Calculated properties

Within r2SCAN, Y3Pt2AuZn3 in P-62m is found to have a DOS(E_F) (with SOC) of 0.66 per eV per atom.
C20H36NiS8 in P-1 was studied in r2SCAN+rVV10 shifted to the HSE06 gap, where its principal refractive index at 589 nm (axis inclined 16° to c) equals 1.50, its real part of the refractive index at 589 nm with the electric field 32° off the b axis equals 1.67 and its n(589 nm) at 45° from the a axis equals 2.10.
Sr2InZrS5 in Cmc2_1 was studied in r2SCAN, where its effective hole mass along the crystallographic c axis equals 5.6 m_e, its m_h* (∥ b) equals 6.9 m_e and its a-axis hole effective mass equals 19 m_e.
Within r2SCAN, BaNiCuSi in P-3m1 is found to have an optical reflectivity R at 450 nm of 39 %, an optical reflectivity R at 550 nm of 51 %, an optical reflectivity R at 633 nm of 57 % and an optical reflectivity R at 650 nm of 58 %.
Ca5Zn4Al in P4/mmm was studied in r2SCAN, where its volume equals 25 Å^3/atom.
C16H19NO3S in P1 was studied in r2SCAN+rVV10, where its 2p orbital population per C atom (occupied states) equals 2.8, its occupied C 2p band centre relative to the VBM equals -5.26 eV, its 1s orbital population per H atom (occupied states) equals 0.7, its occupied H 1s band centre relative to the VBM equals -5.62 eV, its 2p orbital population per O atom (occupied states) equals 4.6 and its occupied O 2p band centre relative to the VBM equals -3.53 eV.
CaCo2Ga in R-3m was studied in r2SCAN, where its ħω_p equals 4.68 eV, its Fermi-surface rms average of v_F equals 6.72 ×10⁵ m/s, its electrical resistivity times electron MFP equals 16.7 ×10⁻¹⁶ Ω m², its smallest principal plasma frequency equals 0.99 eV, its highest plasma frequency ω_p in any direction equals 5.68 eV and its ρλ product along the best axis equals 11.4 ×10⁻¹⁶ Ω m².
Within r2SCAN+rVV10, chlorogermane (GeH3Cl) in Cmc2_1 is found to have an energy separation ΔE to the next valence band of 0.16 eV.
Within r2SCAN, Na3MnIn3S8 in R-3m is found to have an occupied S 3p band centre relative to the VBM of -1.91 eV.
Within r2SCAN, MnTiVS4 in Cm is found to have a B/G of 1.64, a longitudinal sound velocity of 5.94 km s⁻¹, a S-wave velocity V_S of 3.44 km s⁻¹, an average sound velocity of 3.82 km s⁻¹, a Debye temperature T_D of 437 K and a minimum lattice contribution to the thermal conductivity of 1.1 W/(m·K).
Within r2SCAN, CaRuSb2 in P4/nmm is found to have an optical reflectivity R at 450 nm of 49 %, an optical reflectivity R at 550 nm of 52 %, an optical reflectivity R at 633 nm of 55 % and an optical reflectivity R at 650 nm of 57 %.
Within r2SCAN, YMnSe3 in Pnma is found to have an Y atomic magnetic moment μ(Y) of 0.05 Bohr magnetons and a Mn atomic magnetic moment μ(Mn) of 3.93 Bohr magnetons.
Within r2SCAN, Lu2Zn17 in P6_3/mmc is found to have a Zn–Zn nearest-neighbor distance of 2.49 angstrom and a nearest-neighbour Lu–Zn distance of 3.01 angstrom.
Within r2SCAN, RhGa2Ge in Cmcm is found to have an optical reflectivity R at 450 nm of 57 %, an optical reflectivity R at 550 nm of 55 %, an optical reflectivity R at 633 nm of 60 % and an optical reflectivity R at 650 nm of 61 %.
Within r2SCAN+rVV10, Cs2RbScBi2 in Ibam is found to have a modulus of the rubidium nuclear quadrupole coupling e²Qq/h of 25.7 MHz, a highest zero-field quadrupole resonance frequency of the Rb nuclei of 12.8 MHz, a scandium electric field gradient (V_zz) of -1.79 ×10²¹ V/m², an asymmetry parameter of the electric field gradient at Sc of 0.07, a modulus of the scandium nuclear quadrupole coupling e²Qq/h of 9.55 MHz and a highest zero-field quadrupole resonance frequency of the Sc nuclei of 2.04 MHz.
Li3AlMo2O6(AsO4)2 in P-1 was studied in r2SCAN, where its calculated electronic band gap equals 3.4 eV.
CsErCdSe3 in Cmcm was studied in r2SCAN+rVV10, where its electron effective mass along a equals 0.26 m_e, its electron effective mass m_e* along the c direction equals 0.98 m_e and its electron mass parallel to the b-axis equals 1.2 m_e.
RbAlBP2O8(OH) in P2_1/c was studied in r2SCAN, where its modulus of the aluminum nuclear quadrupole coupling e²Qq/h equals 2.50 MHz, its highest zero-field quadrupole resonance frequency of the Al nuclei equals 0.677 MHz, its hydrogen electric field gradient (V_zz) equals 4.33 ×10²¹ V/m², its asymmetry parameter of the electric field gradient at H equals 0.07, its modulus of the hydrogen nuclear quadrupole coupling e²Qq/h equals 0.299 MHz and its highest zero-field quadrupole resonance frequency of the H nuclei equals 0.230 MHz.
Within r2SCAN+U, Rb2TlUCl8 in P2/m is found to have a U atomic magnetic moment μ(U) of 1.13 Bohr magnetons.
Ba4PdGa in C2/c was studied in r2SCAN, where its enthalpy of formation equals -0.3 eV per atom.
Mg3Ru2Ga3 in P-62m was studied in r2SCAN, where its unscreened free-electron (Drude) plasma energy equals 4.16 eV, its minimum Drude plasma frequency over polarization directions equals 4.06 eV, its lowest bulk plasmon energy equals 15.16 eV, its −ε_1/ε_2 at 633 nm equals 0.12, its solar absorptivity of the opaque material equals 42 % and its visible light transmittance of a 10 nm film equals 31 %.
BaGa2Si2 in Pnma was studied in r2SCAN, where its enthalpy of formation equals -0.4 eV per atom.
Within r2SCAN+rVV10, Ba8As3PBr4 in R-3m is found to have an effective mass of holes in the a–b plane of 2.8 m_e and an effective hole mass along the crystallographic c axis of 8.7 m_e.
Within r2SCAN, La5Al2Sn5 in C2/m is found to have a volume-normalized absorption cross section of a small nanosphere in water (400–700 nm) of 16 μm²/μm³ and a volume-normalized absorption cross section of a small nanosphere in water (700–1350 nm) of 5.3 μm²/μm³.